With HSE06 on r2SCAN geometries, we obtain for an In atom (neighbours O at 2.10, 2.10, 2.16, 2.17, 2.21 and 2.45 Å; nearest metal Ga at 3.06 Å; 5.3 Å from the defect) at an O vacancy with one H 4.1 Å away (charge 0; as H on metal; the missing O was bonded to 2 In, 1 Ga and 1 Zn; the metals nearest to the vacant site are In at 1.9 Å, In at 2.1 Å, Zn at 2.2 Å, Ga at 3.3 Å and Ga at 3.4 Å) in amorphous InGaZnO4 (remark: not checked against measurements; a learned potential made the glass; it may ionize in a larger cell; this method's Ga and In couplings were 30 to 70% too small in two measured radicals; the isotropic part lacks core polarization; this form is never the stable one in HSE06) an isotropic ¹¹⁵In hyperfine coupling of 110 MHz, a principal ¹¹⁵In hyperfine value (smallest in size) of 108 MHz, a principal ¹¹⁵In hyperfine value (middle in size) of 108 MHz and a principal ¹¹⁵In hyperfine value (largest in size) of 113 MHz.